First-principles data

Crystal; Symmetry; Case; Theory; Remark; Result; experiment
Li3TaO4; P2/c; (100) surface; r2SCAN; -; surface energy 0.74 J/m²; -
Y₃GaO₆; R3̄; -; r2SCAN; -; "density 5.34 g/cm³; energy above competing phases 47 meV/atom; cohesive energy 6.63 eV/atom"; -
CaSiO₃; C2/c; temperature: 300; HSE06; -; "lattice thermal conductivity in its best direction at 300 K by the Boltzmann equation in HSE06 6.10 W/(m K); mean lattice thermal conductivity with one isotope of each element at 300 K by the Boltzmann equation in HSE06 4.03 W/(m K); share of the heat-carrying phonons' scattering that is by four-phonon collisions at 300 K by the Boltzmann equation in HSE06 11.6 %; free path beyond which half of the heat is carried at 300 K by the Boltzmann equation in HSE06 6.3 nm; lattice thermal conductivity along a at 300 K by the Boltzmann equation in HSE06 3.19 W/(m K); lattice thermal conductivity along b at 300 K by the Boltzmann equation in HSE06 2.79 W/(m K)"; CaSiO3 (wollastonite, P-1): thermal conductivity 4.03 W/(m K) (polycrystal, 298 K, average over crystal orientations)
Mg₂MnGa₃; Cmcm; (0 0 1) surface plane; r2SCAN; -; surface energy 0.97 J/m²; -
LuFe₂ScO₆; P3; -; r2SCAN; -; "shear modulus 79 GPa; Young's modulus 206 GPa"; -
Ba₃Al₃P₅; R3̄c; -; r²SCAN+rVV10; -; bulk modulus 45 GPa; -
SiTe; Cmc2₁; -; perturbation theory (r²SCAN); -; electronic permittivity, as AMSET was given it 10.7; -
CaV4O6; C2/c; -; r²SCAN+U; -; computed band gap 0.56 eV; -
TbS₂; P4/nmm; (1 1 1) surface plane; r²SCAN+rVV10; -; work function 3.82 eV; -
Ba₂SiTe₄; P2₁/m; -; phonons at Γ and the response to a field (r²SCAN+rVV10); -; polar phonon's effective energy 11 meV; -
GdCu₄Ga; Cmmm; -; r²SCAN, with independent particles; -; "film's extinction coefficient k at 248 nm 2.21; film's refractive index n at 248 nm 1.75"; -
BaZnSi; P6₃/mmc; -; phonons alone in r²SCAN, at 300 K; -; "mean free path of electrons at 300 K in r2SCAN, with any correction for spin-orbit coupling 9.9 nm; phonon-limited resistivity at 300 K in r2SCAN, with any correction for spin-orbit coupling 59.70 μΩ cm"; -
Mg₃TeSe₂; Cc; -; r2SCAN; -; formation energy -1.32 eV per atom; -
NaInSi₂O₆ clinopyroxene; -; -; DD-r²SCANH with spin-orbit coupling; -; excess of the least direct gap over the band gap by DD-r2SCANH 0.14 eV; -
zinc-blende GaAs; F-43m; temperature: 300; PBEsol; -; lattice thermal conductivity along c at 300 K by the Boltzmann equation in PBEsol 38.03 W/(m K); thermal conductivity 0.46 W/(cm K) (300 K)
Bi₂TeS₂; R3̄m; -; r²SCAN's bands fitted to HSE06's (with spin-orbit coupling); -; band gap of the bands used, in HSE06 with spin-orbit coupling 0.52 eV; -
tetragonal LaVO4; I41/amd; -; derived from AMSET without the carriers' screening of phonons (r²SCAN's bands fitted to HSE06's, with spin-orbit coupling), and from the phonons' Boltzmann equation (r²SCAN); -; peak figure of merit with electrons at 900 K for the lattice scaled from 300 K 0.067; -
Sr₄TiN₄; P1̄; -; the Bethe-Salpeter equation (on r²SCAN's bands); -; "binding energy of the lowest singlet exciton by the Bethe-Salpeter equation 0.228 eV; height of the lowest singlet exciton above the lowest triplet 26.8 meV; best-polarised oscillator strength of the first bright exciton 1.6 per nm³; total oscillator strength of the first bright exciton 0.54 per nm³; separation of the lowest singlet from the first that isn't dark 0.000 meV; height of the first bright exciton above the lowest singlet 78 meV"; -
ScGe₂; Cmmm; (0 1 0) surface plane; r2SCAN; perhaps lowered by a distortion; surface energy 0.46 J/m²; -
Aurivillius-phase CaBi₂Nb₂O₉; -; (1 1 0) surface plane; r²SCAN+rVV10; perhaps lowered by a distortion; surface energy 1.17 J/m²; -
CaZnBi₂; P4/nmm; (1 0 2) surface plane; r2SCAN; -; surface energy 0.35 J/m²; -
rock-salt BaTe; Fm3̄m; temperature: 300, mass of: Ba, mass: 300.0; Boltzmann equation in r²SCAN, with Ba's mass set to 300; -; "share of the lattice thermal conductivity that is tunnelling between modes at 300 K by the Boltzmann equation in r2SCAN, with one element's mass changed 1.00 %; share of the heat-carrying phonons' scattering that is by four-phonon collisions at 300 K by the Boltzmann equation in r2SCAN, with one element's mass changed 13.0 %; free path beyond which half of the heat is carried at 300 K by the Boltzmann equation in r2SCAN, with one element's mass changed 32.7 nm; lattice thermal conductivity along a at 300 K by the Boltzmann equation in r2SCAN, with one element's mass changed 4.26 W/(m K); lattice thermal conductivity along b at 300 K by the Boltzmann equation in r2SCAN, with one element's mass changed 4.26 W/(m K); lattice thermal conductivity along c at 300 K by the Boltzmann equation in r2SCAN, with one element's mass changed 4.26 W/(m K)"; -
Ba₂P₆O₁₇; P2₁; -; r²SCAN+rVV10; -; bulk modulus 42 GPa; -
Sc₂SnTe₄; R3̄m; -; r²SCAN+rVV10; -; bulk modulus 32 GPa; -
LuAlO₃; Pnma; temperature: 300, mass of: Lu, mass: 40.0; Boltzmann equation in r²SCAN, with Lu's mass set to 40; -; "mean lattice thermal conductivity at 300 K by the Boltzmann equation in r2SCAN, with one element's mass changed 13.58 W/(m K); lattice thermal conductivity in its best direction at 300 K by the Boltzmann equation in r2SCAN, with one element's mass changed 14.44 W/(m K); lattice thermal conductivity in its worst direction at 300 K by the Boltzmann equation in r2SCAN, with one element's mass changed 12.28 W/(m K); ratio of the best direction's lattice thermal conductivity to the worst's at 300 K by the Boltzmann equation in r2SCAN, with one element's mass changed 1.18; mean lattice thermal conductivity with one isotope of each element at 300 K by the Boltzmann equation in r2SCAN, with one element's mass changed 13.62 W/(m K); mean width of the phonons, as a share of their frequency, at 300 K by the Boltzmann equation in r2SCAN, with one element's mass changed 1.00 %"; -
Sr₂Cu₂ZrS₅; C2/m; temperature: 900, bands: hse06; Boltzmann transport at a constant relaxation time (r²SCAN's bands fitted to HSE06's, with spin-orbit coupling); -; Seebeck coefficient without doping at 900 K -102 μV/K; -
CuHg₂GaS₄; I4̄; -; r2SCAN; -; "lattice thermal conductivity along a at 300 K by the Boltzmann equation in r2SCAN 1.00 W/(m K); lattice thermal conductivity along b at 300 K by the Boltzmann equation in r2SCAN 1.00 W/(m K); lattice thermal conductivity along c at 300 K by the Boltzmann equation in r2SCAN 0.92 W/(m K); free path beyond which half of the heat is carried at 300 K by the Boltzmann equation in r2SCAN 35.6 nm; mean lattice thermal conductivity with one isotope of each element at 300 K by the Boltzmann equation in r2SCAN 0.98 W/(m K); share of the heat-carrying phonons' scattering that is by four-phonon collisions at 300 K by the Boltzmann equation in r2SCAN 34.7 %"; -
Zr4N3; C2/m; -; r2SCAN; -; formation energy -1.71 eV per atom; -
Ba4Zr3O10; I4/mmm; -; Boltzmann equation in r²SCAN; -; "share of the lattice thermal conductivity that is tunnelling between modes at 300 K by the Boltzmann equation in r2SCAN 17.81 %; ratio of the lattice thermal conductivity in r2SCAN at 300 K in the best direction to that in the worst 1.71; lattice thermal conductivity in r2SCAN at 300 K in the worst direction 2.09 W/(m K); mean width of the phonons, as a share of their frequency, in r2SCAN at 300 K 4.7 %; mean lattice thermal conductivity at 300 K by the Boltzmann equation in r2SCAN 3.08 W/(m K)"; -
Cu₂MgSiSeS₃; Cm; (0 1 0) surface plane; r2SCAN; -; surface energy 0.69 J/m²; -
YSc3S6; P21/m; -; AMSET without the carriers' screening of phonons (r²SCAN's bands fitted to HSE06's, with spin-orbit coupling); -; "share of polar phonons in the pure crystal's scattering of electrons at 900 K 97 %; ratio of the best axis's peak power factor with electrons at 900 K by AMSET to the worst axis's at that doping 12.5; peak power factor with electrons at 900 K by AMSET along the best axis 10.7 μW/(cm K²); conductivity with 10¹⁹ electrons per cm³ at 900 K by AMSET 9 S/cm; mobility with 10¹⁹ electrons per cm³ at 900 K by AMSET 6 cm²/(V s)"; -
BaPd₂In; Pmmn; -; r2SCAN; -; "density 7.45 g/cm³; energy above competing phases -15 meV/atom; cohesive energy 3.86 eV/atom; states at Fermi level 0.34 per eV per atom"; -